The superlattice extrinsic SF lying in the (111) plane of trinickel silicide (Pm-3m, No. 221) (with a shift of 1/3[-1-12] on each of two neighbouring planes) was studied in DFT (r2SCAN) (remark: this method missed its lab check), where its planar fault energy equals 436 mJ/m².
Within HSE06+rVV10 on r2SCAN+rVV10 geometries, single Cr atom on free-standing ML 1T-SnS2 with a top-bottom S vacancy pair at the shortest possible separation (remark: the same calculation in r2SCAN+rVV10 missed its lab check) is found to have an adsorption energy at the most stable site, relative to the isolated atom (positive = bound) of 4.53 eV, a saddle-point energy for permeation relative to the free atom of -1.74 eV, a ΔE at the most stable site, relative to an adatom on the defect-free sheet of -1.73 eV and an energy of the penetration transition state referenced to the adatom on the pristine sheet of 1.06 eV.
the reactant complex of the gas-phase oxidative addition Rh(CH2CHCH2)(CO) + SiH2Cl2 → RhH(CH2CHCH2)(SiHCl2)(CO) (singlet) was studied in r2SCAN-D4//ωB97X-D3(BJ) (remark: not checked against measurements), where its relative enthalpy ΔH at 298 K (isolated reactants taken as zero) equals -118.0 kJ/mol.
TaBr5* → TaBr4* + Br* on the Al-terminated Al3Ta(110) surface was studied in harmonic transition-state theory on r2SCAN+rVV10//rev-vdW-DF2 (remark: the same calculation in rev-vdW-DF2 missed its lab check on barriers; the program warned about an electronic state), where its log10(k_f/s⁻¹) at 200 °C equals 9.8, its log10(k_f/s⁻¹) at 300 °C equals 10.3, its log10(k_f/s⁻¹) at 400 °C equals 10.6, its log10(k_rev/s⁻¹) at 300 °C, per site at unit coverages equals 1.0 and its log10 of the fraction of gas-phase collisions with the surface that lead to reaction at 300 °C equals 0.0.
C migration by the interstitial mechanism in W (Im-3m) (path: the lowest for long-range travel) was studied in DFT-PBEsol (remark: this method missed its lab check), where its migration barrier at a hydrostatic volumetric strain of -1.5% equals 1.623 eV, its migration barrier at a hydrostatic volumetric strain of +1.5% equals 1.549 eV, its migration energy at -2% biaxial strain in the (110) plane for the most favorable orientation equals 1.548 eV, its migration energy at +2% biaxial strain in the (110) plane for the most favorable orientation equals 1.603 eV, its minimum hopping barrier among orientations at ε = -1% under uniaxial stress σ ∥ [100] equals 1.545 eV and its minimum hopping barrier among orientations at ε = +1% under uniaxial stress σ ∥ [100] equals 1.681 eV.
Within r2SCAN on HSE06 geometries, a Cr-on-Ga substitution (Cr(Ga)) in indium gallium zinc oxide (P2/m, No. 10) (Ga and Zn ordered in rows, charge 0, spin 3/2, about Cs symmetry) is found to have a combined contribution of all chromium atoms to the net spin magnetisation of 2.77 electrons, a combined contribution of all gallium atoms to the net spin magnetisation of 0.03 electrons, a combined contribution of all indium atoms to the net spin magnetisation of 0.01 electrons, a combined contribution of all oxygen atoms to the net spin magnetisation of 0.18 electrons and a combined contribution of all zinc atoms to the net spin magnetisation of 0.01 electrons.
Within transition-state theory on rev-vdW-DF2//r2SCAN+rVV10, ethanol adsorbed on amorphous HfO2 with 6.7 OH per nm² (1.19 nm² cell) (remark: not checked against measurements; one patch of a glass that a learned potential made) is found to have an Arrhenius E_des for intact molecular desorption at 250 °C of 0.93 eV, a log10(k_des/s⁻¹) for molecular desorption at 150 °C of 6.4, a log10(k_des/s⁻¹) for molecular desorption at 250 °C of 8.5, a log10(k_des/s⁻¹) for molecular desorption at 350 °C of 10.0 and a log10(k_des/s⁻¹) for molecular desorption at 450 °C of 11.0.
loss of a neutral In atom on electron ionization of gaseous In(OH2) to leave H2O⁺ and 2 free electrons was studied in B2GP-PLYP-D3(BJ)//ωB97X-D3(BJ) (remark: not checked against measurements), where its thermodynamic energy threshold E_thr at 0 K equals 12.60 eV.